Simulation summary

r2SCAN with HSE06 band edges predicts that Sn-site Fe in Ba<sub>2</sub>O<sub>6</sub>SnTi [Fm-3m, cubic] (remark: further charges may be stable) has an unpaired electron count at charge +3 of 5, an unpaired electron count at charge +2 of 4, an unpaired electron count at charge +1 of 3, an unpaired electron count at charge -1 of 5 and an unpaired electron count at charge -2 of 4.
r2SCAN with HSE06 band edges gives O-site N in alumotantite (AlO<sub>4</sub>Ta) (site 8d at 0.23 0.19 0.08) an unpaired electron count at charge +3 of 0.00, an unpaired electron count at charge +2 of 1, an unpaired electron count at charge +1 of 0.00, an unpaired electron count at charge 0 of 1 and an unpaired electron count at charge -1 of 0.00.
r2SCAN with HSE06 band edges gives the Ca vacancy in Ca<sub>2</sub>FN [Fd-3m, cubic] an unpaired electron count at charge -1 of 1 and an unpaired electron count at charge -2 of 0.00.
r2SCAN+rVV10 with HSE06 band edges predicts that Ca-site vanadium in anti-K2NiF4-type Bi<sub>2</sub>Ca<sub>4</sub>O (site 4c at 0 0.5 0) has an unpaired electron count at charge 0 of 3.
r2SCAN with HSE06 band edges gives interstitial Au in HfO2 [Pca21] (remark: further charges may be stable) an unpaired electron count at charge +4 of 1, an unpaired electron count at charge +3 of 0.00, an unpaired electron count at charge +1 of 0.00 and an unpaired electron count at charge -1 of 0.00.
r2SCAN with HSE06 band edges predicts that Zr on Lu's site in Lu2SiO5 [P21/c] (site 4e at 0.36 0.14 0.01) has an unpaired electron count at charge +1 of 0.00, an unpaired electron count at charge 0 of 1 and an unpaired electron count at charge -1 of 0.00.
r2SCAN with HSE06 band edges predicts that Ge-site Cr in spinel Ge<sub>3</sub>N<sub>4</sub> (site 8a at 0.12 0.12 0.12) (remark: further charges may be stable) has an unpaired electron count at charge +2 of 0.00, an unpaired electron count at charge 0 of 2, an unpaired electron count at charge -1 of 3 and an unpaired electron count at charge -2 of 4.
r2SCAN with HSE06 band edges predicts that Se-site As in AuCuSe<sub>4</sub> [P2<sub>1</sub>/m, monoclinic] (site 2e at 0.57 0.25 0.63) has an unpaired electron count at charge 0 of 1 and an unpaired electron count at charge -1 of 0.00.
r2SCAN+rVV10 with HSE06 band edges predicts that the Cl vacancy in C<sub>16</sub>H<sub>13</sub>ClO<sub>2</sub>S [P-1, triclinic] has an unpaired electron count at charge 0 of 1 and an unpaired electron count at charge -1 of 0.00.
r2SCAN+rVV10 with HSE06 band edges predicts that Mg-site Sc in Mg<sub>3</sub>Sb<sub>2</sub> [P-3m1, trigonal] (site 1a at 0 0 0) has an unpaired electron count at charge +1 of 0.00 and an unpaired electron count at charge 0 of 1.
r2SCAN with HSE06 band edges gives Eu on Sr's site in Ba2SrWO6 [R-3] (remark: Its formation energy is below zero at every Fermi level, so either the crystal takes up this defect in bulk, or a competing phase that would limit it isn't listed) an unpaired electron count at charge +3 of 4, an unpaired electron count at charge +2 of 5, an unpaired electron count at charge +1 of 6 and an unpaired electron count at charge 0 of 7.
r2SCAN with HSE06 band edges gives Li-site Ni in Ag<sub>2</sub>LiPS<sub>4</sub> [I-42m, tetragonal] (remark: further charges may be stable) an unpaired electron count at charge +1 of 2, an unpaired electron count at charge 0 of 1, an unpaired electron count at charge -2 of 1 and an unpaired electron count at charge -3 of 0.00.
r2SCAN with HSE06 band edges gives interstitial Ti in Mg4TiN4 [P-1] an unpaired electron count at charge +4 of 0.00, an unpaired electron count at charge +3 of 1 and an unpaired electron count at charge +2 of 0.00.
r2SCAN with HSE06 band edges gives a F-on-Sb antisite defect in FMgSbSr [P4/nmm, tetragonal] an unpaired electron count at charge +2 of 0.00, an unpaired electron count at charge +1 of 1 and an unpaired electron count at charge 0 of 0.00.
r2SCAN with HSE06 band edges predicts that the As vacancy in AsB<sub>2</sub>P [P-4m2, tetragonal] (remark: further charges may be stable) has an unpaired electron count at charge +1 of 0.00, an unpaired electron count at charge 0 of 1 and an unpaired electron count at charge -1 of 0.00.
r2SCAN with HSE06 band edges predicts that O-site F in LuAG (Al<sub>5</sub>Lu<sub>3</sub>O<sub>12</sub>) (remark: further charges may be stable) has an unpaired electron count at charge +1 of 0.00 and an unpaired electron count at charge 0 of 1.